Calculated properties

With r2SCAN+D3(BJ)-ATM+SOC, we obtain for neutral hydrogen in an interstitial position in trigonal Ba2SrAg6 [P-31m] (cell size N_atoms = 27) a density of states within about 0.4 eV of the Fermi energy of 0.369 states/eV per atom.
Calculations on tetragonal VMoNi12In2 [I4/mmm] with r²SCAN yield a density of states within about 0.4 eV of the Fermi energy of 0.737 states/eV per atom.